Computed values

surface obtained by adding 0.8 HF units per nm² to clean Si(100) with p(2×2) dimer buckling, recoil ejection of F from the surface, outermost F atom with 1 F-Si bond to the surface, 6.822 eV recoil along the outward surface normal, 1.18 nm² cell, 0 K, single trajectory by r2SCAN molecular dynamics -> restoring force on the fluorine atom at t = 6.76 fs 3.84 eV/Å, restoring force on the fluorine atom at t = 14.83 fs 3.00 eV/Å, restoring force on the fluorine atom at t = 23.83 fs 2.15 eV/Å, restoring force on the fluorine atom at t = 35.83 fs 1.08 eV/Å, restoring force on the fluorine atom at t = 49.33 fs 0.51 eV/Å